Computed values

polar orthorhombic (Pca21) ZrO2 with Se on 1.56% of the anion sites, σ = 0, Zr32O63Se simulation cell, monodomain, direction 1 = longest axis, direction 3 = +P defined from the fluorite structure by hybrid DFT (HSE06) (remark: not checked against measurements) => e33 -1.50 C m⁻², e31 -2.10 C m⁻², e32 -1.90 C m⁻², e15 -0.35 C m⁻², e24 0.67 C m⁻²
Gd,Ce-codoped polar orthorhombic (Pca2_1) HfO2 with Gd on 6.25% and Ce on 3.12% of the cation sites and compensating vacancies on 1.56% of the O sites, zero stress, single Hf29Gd2CeO63 SQS, single domain, axis 1 ∥ long axis, axis 3 ∥ P (fluorite reference) by DFT (LDA) (remark: not checked against measurements) => e33 -1.41 C m⁻², e31 -0.92 C m⁻², e32 -1.36 C m⁻², e15 -0.06 C m⁻², e24 0.71 C m⁻²
Y,Nb-codoped polar orthorhombic HfO2 (Pca2₁) with 6.25% Y and 6.25% Nb on the cation sites, (001) film, 0% biaxial strain, Hf28Y2Nb2O64 SQS cell, single domain, axis 1 = long axis, axis 3 ∥ P (fluorite reference) by DFT (r2SCAN) (remark: not checked against measurements) => e33 -1.34 C m⁻², e31 -2.04 C m⁻², e32 -1.55 C m⁻², e15 -0.31 C m⁻², e24 0.69 C m⁻²
polar orthorhombic (Pca21) ZrO2 with Si on 6.25% of the cation sites, (111) film at 0% biaxial strain, one quasi-random Zr30Si2O64 cell, single domain, axis 1 the long one and 3 along the polarization as counted from fluorite by DFT (r2SCAN) (remark: not checked against measurements; the polar phase is strongly distorted) => e33 -1.50 C m⁻², e31 -1.79 C m⁻², e32 -1.54 C m⁻², e15 -0.33 C m⁻², e24 0.88 C m⁻²
polar o-ZrO2 with 6.25% of the cations replaced by Al and 1.56% of the O sites left vacant as compensation, (001) film, -2% biaxial strain, Zr30Al2O63 SQS cell, single domain, axis 1 = long axis, axis 3 ∥ P (fluorite reference) by r2SCAN+rVV10 (remark: not checked against measurements; functionals disagree widely) => e33 -0.73 C m⁻²
polar orthorhombic (Pca21) Hf0.5Zr0.5O2 with Dy on 18.8% of the cation sites and compensating vacancies on 4.69% of the O sites, stress-free, one quasi-random Hf13Zr13Dy6O61 cell, single domain, axis 1 the long one and 3 along the polarization as counted from fluorite by DFT (PBEsol) (remark: not checked against measurements; the polar phase is strongly distorted; a more distorted form of the stress-free polar phase is lower; functionals disagree widely) => e33 -0.31 C m⁻²
wurtzite Al0.67Sc0.33N with Ga on 16.7% of the cation sites, (0001) film at -2% biaxial strain, one quasi-random Al24Sc16Ga8N48 cell, single domain by DFT (PBEsol) (remark: not checked against measurements) => e33 1.66 C m⁻², e31 -0.75 C m⁻², e15 -0.40 C m⁻², thin-film piezoelectric stress constant e31,f (clamped) -1.63 C m⁻²
In,Ta-codoped polar orthorhombic HfO2 (Pca2₁) with 12.5% In and 12.5% Ta on the cation sites, zero stress, single Hf24In4Ta4O64 SQS, single domain, axis 1 ∥ long axis, axis 3 ∥ P (fluorite reference) by DFT (PBEsol) (remark: not checked against measurements) => e33 -1.49 C m⁻², e31 -2.18 C m⁻², e32 -1.46 C m⁻², e15 -0.32 C m⁻², e24 0.64 C m⁻²
lithium- and phosphorus-codoped wurtzite AlN, with 4.17% and 4.17% of cation sites occupied, respectively, σ = 0, monodomain, single SQS configuration, Al44Li2P2N48 by DFT (LDA) (remark: not checked against measurements) => e33 1.67 C m⁻², e31 -0.67 C m⁻², e15 -0.35 C m⁻², thin-film piezoelectric stress constant e31,f (clamped) -1.19 C m⁻²
Y,Nb-codoped polar orthorhombic ZrO2 (Pca2₁) with 6.25% Y and 6.25% Nb on the cation sites, (001) film, -2% biaxial strain, Zr28Y2Nb2O64 SQS cell, single domain, axis 1 = long axis, axis 3 ∥ P (fluorite reference) by DFT (LDA) (remark: not checked against measurements) => e33 -1.23 C m⁻², e31 -0.64 C m⁻², e32 -1.84 C m⁻², e15 0.01 C m⁻², e24 0.97 C m⁻²
wurtzite-type GaN with scandium on 25% of the cation sites, filling adjoining basal planes sequentially, Ga36Sc12N48 supercell, cell relaxed to zero stress, no domain walls by hybrid DFT (HSE06) (remark: not checked against measurements) => e33 0.80 C m⁻², e31 -0.33 C m⁻², e15 -0.39 C m⁻², thin-film piezoelectric stress constant e31,f (clamped) -0.59 C m⁻²
wurtzite AlN with 16.7% La on the cation sublattice, (0001) film, +2% biaxial strain, one Al40La8N48 SQS, single-domain by DFT (PBEsol) (remark: not checked against measurements) => e33 1.68 C m⁻², e31 -0.55 C m⁻², e15 -0.45 C m⁻², thin-film piezoelectric stress constant e31,f (clamped) -1.20 C m⁻²
polar orthorhombic (Pca21) ZrO2 with Pb on 3.12% of the cation sites and compensating vacancies on 1.56% of the O sites, stress-free, one quasi-random Zr31PbO63 cell, single domain, axis 1 the long one and 3 along the polarization as counted from fluorite by r2SCAN+rVV10 (remark: not checked against measurements) => e33 -1.55 C m⁻², e31 -1.68 C m⁻², e32 -2.04 C m⁻², e15 -0.25 C m⁻², e24 0.70 C m⁻²
polar orthorhombic ZrO2 containing Sn on 3.12% of cation sites and uncompensated V_O on 3.12% of O sites, zero stress, single Zr31SnO62 SQS, single domain, axis 1 ∥ long axis, axis 3 ∥ P (fluorite reference) by DFT (r2SCAN) (remark: not checked against measurements) => e33 -1.68 C m⁻², e31 -2.12 C m⁻², e32 -2.21 C m⁻², e15 -0.44 C m⁻², e24 0.73 C m⁻²
polar o-ZrO2 with 3.12% of the cations replaced by Mg and 1.56% of the O sites left vacant as compensation, (111) film, -2% biaxial strain, Zr31MgO63 SQS cell, single domain, axis 1 = long axis, axis 3 ∥ P (fluorite reference) by DFT (r2SCAN) (remark: not checked against measurements) => e33 -1.80 C m⁻², e31 -1.34 C m⁻², e32 -1.95 C m⁻², e15 -0.22 C m⁻², e24 0.75 C m⁻²
wurtzite Al0.67Sc0.33N with Mg on 8.33% of the cation sites and Si on 8.33% of the cation sites, stress-free, one quasi-random Al24Sc16Si4Mg4N48 cell, single domain by r2SCAN+rVV10 (remark: not checked against measurements) => e33 2.62 C m⁻², e31 -0.72 C m⁻², e15 -0.25 C m⁻², thin-film piezoelectric stress constant e31,f (clamped) -2.52 C m⁻²
polar orthorhombic (Pca21) ZrO2 with Ga on 3.12% of the cation sites and Nb on 3.12% of the cation sites, stress-free, one quasi-random Zr30GaNbO64 cell, single domain, axis 1 the long one and 3 along the polarization as counted from fluorite by hybrid DFT (HSE06) (remark: not checked against measurements) => e33 -1.58 C m⁻², e31 -2.60 C m⁻², e32 -2.03 C m⁻², e15 -0.43 C m⁻², e24 0.70 C m⁻²
wurtzite ZnO with 4.17% Be on the cation sublattice, σ = 0, monodomain, single SQS configuration, Zn46Be2O48 by DFT (LDA) (remark: not checked against measurements) => e33 1.29 C m⁻², e31 -0.68 C m⁻², e15 -0.53 C m⁻², thin-film piezoelectric stress constant e31,f (clamped) -1.33 C m⁻²
Te-substituted Pca2₁ Hf0.5Zr0.5O2, 6.25% of cation sites, zero stress, single Hf15Zr15Te2O64 SQS, single domain, axis 1 ∥ long axis, axis 3 ∥ P (fluorite reference) by DFT (r2SCAN) (remark: not checked against measurements) => e33 -0.98 C m⁻², e31 -1.84 C m⁻², e32 -1.33 C m⁻², e15 -0.32 C m⁻², e24 0.66 C m⁻²
polar orthorhombic (Pca21) ZrO2 with La on 3.12% of the cation sites, Gd on 3.12% of the cation sites and compensating vacancies on 1.56% of the O sites, stress-free, one quasi-random Zr30LaGdO63 cell, single domain, axis 1 the long one and 3 along the polarization as counted from fluorite by r2SCAN+rVV10 (remark: not checked against measurements) => e33 -1.76 C m⁻², e31 -1.50 C m⁻², e32 -2.03 C m⁻², e15 -0.23 C m⁻², e24 0.68 C m⁻²
polar o-Hf0.75Zr0.25O2 with 6.25% of the cations replaced by Sr and 3.12% of the O sites left vacant as compensation, zero stress, single Hf23Zr7Sr2O62 SQS, single domain, axis 1 ∥ long axis, axis 3 ∥ P (fluorite reference) by DFT (r2SCAN) (remark: not checked against measurements) => e33 -1.28 C m⁻², e31 -1.47 C m⁻², e32 -1.70 C m⁻², e15 -0.35 C m⁻², e24 0.49 C m⁻²
wurtzite AlN with 50% Y on the cation sublattice, σ = 0, monodomain, single SQS configuration, Al24Y24N48 by DFT (PBEsol) (remark: not checked against measurements) => e33 2.77 C m⁻², e31 -0.75 C m⁻², e15 -0.28 C m⁻², thin-film piezoelectric stress constant e31,f (clamped) -2.70 C m⁻²
lithium- and hafnium-codoped wurtzite AlN, with 4.17% and 8.33% of cation sites occupied, respectively, σ = 0, monodomain, single SQS configuration, Al42Hf4Li2N48 by hybrid DFT (HSE06) (remark: not checked against measurements) => e33 1.86 C m⁻², e31 -0.64 C m⁻², e15 -0.30 C m⁻², thin-film piezoelectric stress constant e31,f (clamped) -1.35 C m⁻²
polar o-Hf0.5Zr0.5O2 with 6.25% of the cations replaced by Pb and 3.12% of the O sites left vacant as compensation, zero stress, single Hf15Zr15Pb2O62 SQS, single domain, axis 1 ∥ long axis, axis 3 ∥ P (fluorite reference) by DFT (LDA) (remark: not checked against measurements) => e33 -1.51 C m⁻², e31 -1.26 C m⁻², e32 -1.70 C m⁻², e15 -0.14 C m⁻², e24 0.67 C m⁻²